Task: estimate the r2SCAN+rVV10 and r2SCAN result for monoclinic BaAg2GeSe2S2 in C2 (remark: signs depend on the cell's orientation).
Answer: piezoelectric stress coefficient (e14) -0.04 C/m², piezoelectric stress coefficient (e16) 0.18 C/m², piezoelectric stress coefficient (e21) 0.24 C/m², piezoelectric stress coefficient (e22) 0.13 C/m², piezoelectric stress coefficient (e23) 0.13 C/m² and piezoelectric stress coefficient (e25) 0.00 C/m²

Task: estimate the r2SCAN+rVV10 result for orthorhombic CaYAgTe2Se in Cmcm (temp. 300 K).
Answer: lattice thermal conductivity 1.1 W/(m K), isotopically pure lattice thermal conductivity 1.1 W/(m K), lattice thermal conductivity in 100 nm grains 0.86 W/(m K), lattice thermal diffusivity 0.74 mm²/s, isochoric heat capacity 1.48 MJ/(m³ K) and heat capacity weighted anharmonic linewidth percent of frequency 3.5